Task: estimate the MACE-MPA-0 (machine-learned potential) result for TaWCN in Pm (remark: without LO-TO splitting).
Answer: highest phonon wavenumber at q = 0 (without LO–TO splitting) 536 cm-1